Calculated properties

Crystal & Symmetry & Case & Theory & Remark & Result \\
\hline
α-quartz SiO2 & P3221 & Ag on Si's site, charge 0, spin 1/2, about C2 symmetry, nucleus: Ag with 4 O at 1.89 to 2.05 Å, part of the defect, 2.05 Å from the atom with the most spin & r²SCAN on HSE06 geometries & HSE06, which gave the structure, may spread the hole too far & net spin on the atom (in its Voronoi cell) 0.199 electrons \\
zinc-blende SiGe & - & B–H complex (B$_{\mathrm{Ge}}$–H$_{\mathrm{i}}$), an ordered alloy, charge -1, spin 1/2, about C3v symmetry, nucleus: Si with 4 Ge at 2.39 to 2.41 Å, 3.71 Å from the atom with the most spin, mean of 3 alike & PBEsol on HSE06 geometries & this charge is never the stable one; probably depends on the cell's size & net spin on the atom (in its Voronoi cell) 0.023 electrons \\
diamond cubic Si & - & H interstitial, charge 0, spin 1/2, about D3d symmetry, nucleus: Si with 4 Si at 2.34 to 2.36 Å, 3.55 Å from the atom with the most spin, mean of 6 alike & r²SCAN on HSE06 geometries & this charge is never the stable one; probably depends on the cell's size & net spin on the atom (in its Voronoi cell) 0.013 electrons \\
monoclinic HfO$_{2}$ & - & Au at the Hf position, charge 0, spin 1/2, about C1 symmetry, nucleus: Hf with 7 O at 2.04 to 2.25 Å, 3.49 Å from the atom with the most spin & HSE06 & this charge is never the stable one & net spin on the atom (in its Voronoi cell) -0.001 electrons; net d spin on the atom (in its PAW sphere) -0.001 electrons \\
3C-SiC & F-43m & interstitial H, 3C polytype, charge 0, spin 1/2, about Cs symmetry, nucleus: Si with 4 C at 1.87 to 1.90 Å, 2.71 Å from the atom with the most spin, mean of 3 alike & r²SCAN on HSE06 geometries & this charge is never the stable one; the cell is far too small for this state & net spin on the atom (in its Voronoi cell) 0.024 electrons \\
Si$_{2}$N$_{2}$O & No. 36 & Al at the Si position, charge +1, spin 1, about C1 symmetry, nucleus: Si with 1 O at 1.61 Å and 3 N at 1.70 to 1.76 Å, 1.76 Å from the atom with the most spin & PBEsol on HSE06 geometries & - & net spin on the atom (in its Voronoi cell) -0.002 electrons \\
HfZrO4 & Pc & vacancy of O next to a vacancy of O, polar orthorhombic phase, Hf and Zr in alternate (001) planes, charge +1, spin 1/2, on the O site with 1 Hf and 2 Zr at a mean 2.11 Å and the O site with 2 Hf and 2 Zr at a mean 2.19 Å, about C1 symmetry, nucleus: Hf with 7 O at 2.04 to 2.26 Å, 6.5 Å from the atom with the most spin & HSE06 & - & net spin on the atom (in its Voronoi cell) 0.003 electrons; net d spin on the atom (in its PAW sphere) 0.002 electrons \\
β-Si$_{3}$N$_{4}$ & - & C interstitial, charge +3, spin 1/2, about Cs symmetry, nucleus: Si with 4 N at 1.70 to 1.87 Å, 2.35 Å from the atom with the most spin, mean of 2 alike & HSE06 & - & net spin on the atom (in its Voronoi cell) 0.027 electrons; net s spin on the atom (in its PAW sphere) 0.003 electrons; net p spin on the atom (in its PAW sphere) 0.001 electrons; net d spin on the atom (in its PAW sphere) 0.010 electrons \\
α-quartz GeO$_{2}$ & - & Ge monovacancy, charge -1, spin 1/2, about C1 symmetry, nucleus: Ge with 4 O at 1.73 to 1.74 Å, 4.42 Å from the atom with the most spin & DD-PBE0 on HSE06 geometries & this charge is never the stable one & net spin on the atom (in its Voronoi cell) 0.000 electrons \\
rutile SnO$_{2}$ & No. 136 & O self-interstitial, charge +1, spin 1/2, about C1 symmetry, nucleus: Sn with 6 O at 2.04 to 2.09 Å, 3.41 Å from the atom with the most spin & r²SCAN on HSE06 geometries & - & net spin on the atom (in its Voronoi cell) 0.000 electrons \\
bixbyite In2O3 & Ia-3 & Co on In's site, charge +1, spin 1/2, on the In site with 6 O at a mean 2.18 Å, about S6 symmetry, nucleus: Co with 6 O at 1.94 Å, part of the defect and with the most spin & DD-PBE0 on HSE06 geometries & - & net spin on the atom (in its Voronoi cell) 1.294 electrons \\
3C-GaP & - & P monovacancy, charge 0, spin 1/2, about Cs symmetry, nucleus: Ga with 3 P at 2.39 to 2.49 Å, 3.59 Å from the atom with the most spin & r²SCAN on HSE06 geometries & this charge is never the stable one & net spin on the atom (in its Voronoi cell) 0.059 electrons \\
wurtzite AlN & - & Si at the N position, charge 0, spin 1/2, about C1 symmetry, nucleus: Al with 4 N at 1.87 to 1.90 Å, 4.84 Å from the atom with the most spin, mean of 2 alike & DD-PBE0 on HSE06 geometries & - & net spin on the atom (in its Voronoi cell) 0.006 electrons \\
zircon-type HfSiO$_{4}$ & - & N at the O position, charge 0, spin 1/2, about Cs symmetry, nucleus: O with 1 Si at 1.62 Å and 2 Hf at 2.11 to 2.26 Å, 2.81 Å from the atom with the most spin, mean of 2 alike & r²SCAN on HSE06 geometries & - & net spin on the atom (in its Voronoi cell) 0.016 electrons \\
zinc-blende InP & F-43m & vacancy of In, charge -2, spin 1/2, about C3v symmetry, nucleus: In with 4 P at 2.53 to 2.60 Å, 6.37 Å from the atom with the most spin, mean of 3 alike & PBEsol on HSE06 geometries & - & net spin on the atom (in its Voronoi cell) 0.007 electrons \\